H abstraction from adsorbed cyclo[CH2CH2CH2CHCH] giving adsorbed cyclo[CH2CH2CHCHCH] and adsorbed H on Ni-terminated δ-Ni2Si(100) (b < a < c setting) | harmonic transition-state theory on r²SCAN+rVV10//rev-vdW-DF2 (remark: the same calculation in rev-vdW-DF2 missed its lab check on barriers) | log₁₀ of the forward rate constant kf (s⁻¹) at 200 °C: 5.6 | log₁₀ of the forward rate constant kf (s⁻¹) at 300 °C: 7.0 | log₁₀ of the forward rate constant kf (s⁻¹) at 400 °C: 7.9 | log10 of the backward rate constant in site⁻¹ s⁻¹ at 300 °C and unit coverages: 9.3 | log10 of the reaction probability per incident gas molecule at 300 °C: 0.0
free-standing TiO2(101) thin film (rutile, P42/mnm, 6 cation layers), 2×1 surface supercell (50 Å²), each surface carrying 2 substitutional NH on O sites | r²SCAN+rVV10 (remark: not checked against measurements) | percent change in the distance between cation planes 1 and 2 with respect to the bulk (counting inward from each surface and averaging the two): -4.2 % | percent change in the distance between cation planes 2 and 3 with respect to the bulk (counting inward from each surface and averaging the two): 0.1 % | percent change in the distance between cation planes 3 and 4 with respect to the bulk (counting inward from each surface and averaging the two): -0.4 %
Zn in place of one Ni atom 4.0 Å below the Ni/Si-terminated NiSi(111) surface, axes b < a < c | r²SCAN+rVV10 on rescaled rev-vdW-DF2 geometries (remark: the same calculation in rev-vdW-DF2 missed its lab check on pure metals) | ΔE for host + Zn(s) → host with Zn replacing one Ni + Ni(s, ferromagnetic): 2.09 eV
Al3Cu2 in P-3m1, #164, Cu vacancy defect | RPBE + transition-state theory with r²SCAN vibrations (remark: the same calculation in r2SCAN missed its lab check on diffusion in compounds; a lower path may exist) | log10 of the basal-plane defect diffusion coefficient in cm²/s at 300 °C: -12.0
6.25 cat.% La-doped tetragonal Hf0.5Zr0.5O2 (P42/nmc) with 1.56% compensating plus 1.56% uncompensated vacancies on the O sites, cell and ions relaxed to zero stress, single Hf15Zr15La2O62 SQS cell | r²SCAN (remark: the same calculation in r2SCAN+rVV10 missed its lab check; the tetragonal cell is distorted, and is tetragonal only on average; the cell is held, and may deform if free; linear only in small fields; functionals disagree widely) | mean static dielectric constant at fixed strain: 41.4 | minimum principal value of the static relative permittivity tensor at fixed strain: 22.5 | intermediate principal static dielectric constant (strain-clamped): 43.9 | largest eigenvalue of the static dielectric tensor at fixed strain: 57.9
lone P atom on a single substrate-free layer of pristine 2D h-BN, in the landing configuration | r²SCAN+rVV10 | distance from the centre plane of the sheet: 3.37 angstrom | AIM atomic charge q(P): 0.01 e | magnetic moment in the PAW sphere of P: 1.22 μB | smallest separation between the guest phosphorus and any nitrogen atom of the host sheet: 3.39 angstrom | smallest separation between the guest phosphorus and any boron atom of the host sheet: 3.61 angstrom | largest sheet-atom displacement: 0.06 angstrom
single antimony atom substituted into the ruthenium lattice 2.1 Å beneath the (0001) face | r²SCAN+rVV10 on rescaled rev-vdW-DF2 geometries (remark: the same calculation in rev-vdW-DF2 missed its lab check on pure metals) | E_form(Sb_Ru) with respect to SbH3(g) − 3/2 H2(g) and solid Ru: -0.54 eV | seg. energy (ref. like site at depth 4.2 Å, negative favors this site): -0.08 eV
OH- and NH-terminated β-Si3N4(0001) (6.0 OH/nm², 6.0 NH/nm²), reaction O-[C3H9Si]* + Hf(NMe2)4 → O-Hf(NMe2)3* + [C3H9Si]NMe2 (Hf(NMe2)4 = tetrakis(dimethylamido)hafnium) at a full inhibitor layer of (dimethylamino)trimethylsilane (bound by SiMe3(NMe2) + H* → SiC3H9* + C2H7N; 2.0 per nm²), 1.50 nm² periodic slab model | HSE06-D3(BJ)//r²SCAN+rVV10 (remark: not checked against measurements; from a constrained structure, not a true saddle; the slab has a lower form) | apparent barrier (transition state vs. separated reactants): 1.94 eV | activation energy from the adsorbed state: 2.53 eV
gaseous ZrCl(OMe)3, name: chlorotrimethoxozirconium | ωB97M-V//ωB97X-D3(BJ) | O 2p character of the vertically ionized orbital: 78 % | H 1s character of the vertically ionized orbital: 14 % | C 2p character of the vertically ionized orbital: 6 % | RMS radius of the orbital vacated by vertical ionization: 2.5 angstrom
gaseous Mg(iPr)Cl, name: chloro(isopropyl)magnesium | binary-encounter-Bethe (BEB) theory on Hartree-Fock orbitals with an ωB97M-V threshold (remark: not checked against measurements) | total electron-impact ionization cross section at 70 eV: 14.3 Å² | total electron-impact ionization cross section at 100 eV: 13.6 Å² | total electron-impact ionization cross section at 200 eV: 10.5 Å² | total electron-impact ionization cross section at 500 eV: 5.98 Å² | total electron-impact ionization cross section at 1000 eV: 3.58 Å²
AlN, Al vacancy defect, μ_tot(q = -1) = 2 μB, μ_tot(q = -2) = 1 μB | HSE (remark: such energies were too low in their lab check) | vertical luminescence energy for conduction-band electron capture, initial defect charge -1: 2.51 eV | vertical photoionisation energy for electron release from charge state -2: 3.86 eV | vertical optical emission energy, defect to valence band, charge -2 before capture: 1.73 eV | vertical valence-band-to-defect transition energy, initial charge -1: 3.08 eV
decomposition of surface-bound RhCl(PF3)2 to surface-bound Rh(PF3)2 and Cl on Rh(111) with 6.4 coadsorbed CH3 per nm², periodic surface cell of 1.57 square nanometres | harmonic transition-state theory on r²SCAN+rVV10//rev-vdW-DF2 (remark: the same calculation in rev-vdW-DF2 missed its lab check on clean surfaces' barriers; the saddle has no imaginary mode on a rigid slab; the slab's lower magnetic state isn't used; may be too fast, as any rise to the separated fragments isn't counted) | log₁₀ of the forward rate constant kf (s⁻¹) at 200 °C: 9.6 | log₁₀ of the forward rate constant kf (s⁻¹) at 300 °C: 10.1 | log₁₀ of the forward rate constant kf (s⁻¹) at 400 °C: 10.6 | decadic logarithm of the reactive sticking coefficient at 300 °C in the absence of blocking by the layer: 0.0
gas-phase reaction Al(EtCp) → AlH + cyclo[C(CHCH3)CHCHCHCH] | transition-state theory on PBE0-D3(BJ) with Lindemann falloff (remark: the same calculation in ωB97M-V missed its lab check on main-group rates; the saddle lies below the separated products) | common logarithm of an upper bound to k in s⁻¹ at 300 °C, N2 bath gas at 100 Pa: -9.5
the gas-phase dissociative electron attachment e⁻ + AlH(NH2) → Al(NH2) + H⁻ | B2GP-PLYP-D3(BJ)//ωB97X-D3(BJ) (remark: not checked against measurements) | thermochemical threshold at 0 K: 1.23 eV
S-decorated O vacancy near the interface of amorphous HfO2 on amorphous In3GaZn2O8, z = 0.5 Å into amorphous In3GaZn2O8, with z = 0 at interface 1 | HSE (remark: one site in one model) | total spin moment in charge state 0: 0.00 μ_B | nearest-neighbor distance of the S atom, to Zn, charge state 0: 2.197 angstrom | IAO partial charge on S (charge state 0): -0.60 e
gaseous BCl, name: boron monochloride | ωB97X-D3(BJ) | B–Cl separation: 1.716 angstrom
interstitial O in non-crystalline In-Ga oxide of metal ratio In:Ga = 3:1, at a site where it rests at charge 0 as a peroxide ion, with O bonded to In at 2.16 Å, In at 2.25 Å, In at 2.45 Å, and O bonded to Ga at 2.01 Å, In at 2.10 Å | r²SCAN (remark: a learned potential made the glass; not checked against measurements, and a related check on crystals missed; one site in one model) | transition level (0/-2) above Ev: 0.89 eV
single Mo adatom on a pseudomorphic Mo overlayer one atomic layer thick on W(110) | RPBE (remark: the same calculation in r2SCAN+rVV10 missed its lab check on metal adatoms; the added element's arrangement is assumed) | adatom adsorption energy E_ads (gas-phase atom as zero, negative if bound): -4.677 eV
OH-terminated a-InGaZnO4 (rearranged) after substitution of F for 3.4 OH per nm², removal of one surface atom as InF3(g), in-plane supercell area: 1.16 nm2 | RPBE//r²SCAN+rVV10 (remark: not checked against measurements; an upper bound; one patch of a glass that a learned potential made) | removal energy at the easiest site found, with any ligands taken from the surface: 4.02 eV
the first transition state in the aqueous cleavage of the Si-H bond of Si(OH)-H on an edge of a ten-atom cage cut from silicon and capped with H, as on a (100) face (a cluster model of silicon) by HF, 3 further explicit waters, etchant at 1 mol/L, associative path; at this point: Si-F forms and 2 H transfers | ωB97M-V/SMD//B3LYP-D4 | Si(central)–H(leaving) Wiberg index: 0.87 | q_IAO(central Si): 0.92 e | IAO atomic charge on the departing H atom: -0.18 e | Wiberg bond index of the forming Si–F bond: 0.31
Mo(NH)Br2 adsorbate on the mixed molybdenum/nitrogen termination of beta-Mo2N(001) | r²SCAN+rVV10//rev-vdW-DF2 (remark: the same calculation in rev-vdW-DF2 missed its lab check; some starts fell apart, so it may be short-lived) | formation energy w.r.t. Mo(s) + HBr(g) + NH3(g) + H2(g): -3.89 eV
gas-phase dissociation SnCl2(NEtMe)⁻ → SnCl(NEtMe)⁻ + Cl | ωB97M-V//ωB97X-D3(BJ) (remark: not checked against measurements) | dissociation energy at 0 K: 4.46 eV
AlAs, Al-site Sb | DD-RSH-CAM | Sb–As nearest-neighbour bond length for charge +2: 2.59 angstrom | Sb off-site displacement, q = +2: 0.05 angstrom | Sb–As nearest-neighbour bond length for charge +1: 2.64 angstrom | Sb off-site displacement, q = +1: 0.06 angstrom | Sb–As nearest-neighbour bond length for charge 0: 2.66 angstrom | Sb off-site displacement, q = 0: 0.51 angstrom
wurtzite GaN in P63mc, interstitial F, charge +1, C1 symmetry, local vibrational mode: the highest of 2, mainly a stretch of N-F | r²SCAN (remark: may lie within the host's longitudinal optical band) | ν_harm: 777 cm-1 | harmonic vibrational frequency with one ¹⁴N atom 1.52 Å from the defect's F replaced by ¹⁵N: 769 cm-1
RuF3 on Al-precovered (9.3 nm⁻²), Al-terminated RuAl(100), periodic surface cell of 1.07 square nanometres | rev-vdW-DF2 (remark: this method missed its lab check on clean surfaces; a bond is so stretched that an adsorbate may be little more than its pieces; an adsorbed state may be short-lived) | ΔE_ads (negative for stable adsorption): -7.46 eV
H-containing amorphous SiBCN (8 at.% H, simulated as Si28B24N54C8H10), reaction Si-C + HF → Si-F + H-C of one molecule with one Si-C bond, at one 1.82 Å bond picked for a low transition state, with the attacked Si bonded to 3 N and 1 C, and the leaving C to 1 B and 2 Si at angles of 106° and 133° to the bond, at the transition state | r²SCAN+rVV10 (remark: the glass is a bond-switching model; other bonds change too; the attacked bond doesn't fully break) | Bader charge on the attacked Si atom: 3.05 e | AIM charge on the departing carbon atom: -2.39 e | Bader charge of the fluorine from the molecule: -0.80 e | q_Bader(transferred H): 0.39 e
macedonite (TiPbO3), Pb-site Ru | G₀W₀@r²SCAN + r²SCAN relaxation energies (remark: less sure for a partly filled d or f shell; a charge may not be stable; the host's gap is unsure; not converged with the cell's size; not checked against measurements) | double acceptor level (-1/-2) above Ev: 2.23 eV
gaseous MgCl(OtBu), name: (tert-butoxo)chloromagnesium | ωB97M-V//ωB97X-D3(BJ) | O 2p character of the vertically ionized orbital: 66 % | C 2p character of the vertically ionized orbital: 24 % | H 1s character of the vertically ionized orbital: 4 % | RMS radius of the orbital vacated by vertical ionization: 1.5 angstrom
bare Au(111), ordered monolayer of the thiol C6HF5S (R-SH → RS* + ½ H2, R = pentafluorophenyl) | rev-vdW-DF2 (remark: not checked against measurements; without the metal adatoms that real thiolates bind; without the herringbone reconstruction; a small difference, which magnifies errors) | ΔE_rxn per additional molecule for a coverage change from 2.75 to 3.43 nm⁻² (exothermic if negative): -0.9 eV | ΔE_rxn per additional molecule for a coverage change from 3.43 to 3.92 nm⁻² (exothermic if negative): 0.4 eV
low-cristobalite SiO2 (101) facet terminated by single silanols at 4.9/nm², surface O atom (bonded to Si, and to Hf of the adsorbate; 0.3 Å below the adsorbate-free surface's top heavy atom) beside the adsorbed product of the step Hf-O-H* + SiH3(NiPr2) → Hf-O-SiH3* + HNiPr2 (earlier: HfCl4 binds at O-H and loses Cl as HCl, then H2O replaces the grafted group's Cl with OH, releasing HCl (three times)), adsorbed at a surface density of 0.61 × 10¹⁴ per cm² | r²SCAN ΔSCF on r²SCAN+rVV10 geometries (remark: its lab check passed, but had no case like this; the product may have lower forms) | O 1s binding energy (referenced to the vacuum level of the adsorbate-free surface, calibrated to one measured line): 537.18 eV | XPS chemical shift of O 1s from the substrate component: -0.79 eV | initial-state part of BE(O 1s) − BE(substrate O 1s): -0.27 eV | relaxation contribution to the O 1s chemical shift with respect to the substrate peak: -0.52 eV
amorphous InGaZnO_x (In/Ga/Zn molar ratio 1/1/2), In atom (bonded to 5 O; 3.82 Å from the defect) at an O vacancy (charge 0; the missing O was bonded to 1 Ga and 2 Zn; nearest metals Ga at 1.5 Å, Zn at 1.6 Å, Zn at 1.7 Å, Zn at 3.2 Å and Ga at 3.3 Å) | r²SCAN (remark: such values missed their lab check, which had only other elements; a learned potential made the glass) | quadrupole coupling constant C_Q of ¹¹⁵In: -277 MHz | electric field gradient asymmetry parameter: 0.18
gas-phase dissociative electron attachment e⁻ + MgCl(SMe) → MgCl⁻ + SMe | CCSD(T)//ωB97X-D3(BJ) (remark: not checked against measurements) | thermochemical threshold at 0 K: 1.62 eV